{"formula": "TiNb4", "sg": "C2/m", "xc": "r2SCAN", "remark": "without LO-TO splitting", "highest-frequency Γ mode without LO–TO splitting [cm-1]": 187}
{"formula": "CaLaCu2As2", "sg": "P-3m1", "xc": "HSE06", "remark": "without LO-TO splitting", "highest-frequency Γ mode without LO–TO splitting [cm-1]": 227}
{"formula": "AlSb", "case": "(110) biaxial strain, ε = +0.8%", "xc": "r2SCAN", "energy relative to the unstrained structure [meV per atom]": 1.380, "mean in-plane stress σ_∥ (positive = tensile) [GPa]": 0.924}
{"formula": "BaAgGa", "sg": "P4/nmm", "xc": "HSE06", "theoretical VBM–CBM gap [eV]": 0.00}